Simulation summary

When the (110) surface plane of AgAt [No. 216] (14.1-Å-thick slab) is calculated with r2SCAN+D3(BJ) (remark: doubtful: the cells may differ in a second way, such as a distortion that only some of them made, so their differences needn't come from the stated change), the ionization potential is 5.75 eV.
We ran HSE06 on the (010) surface plane of In2CrTeO8 [No. 65] (3.4-Å-thick slab) (remark: doubtful: this k-mesh is coarse for a metal) and found that its ionization potential is 7.32 eV.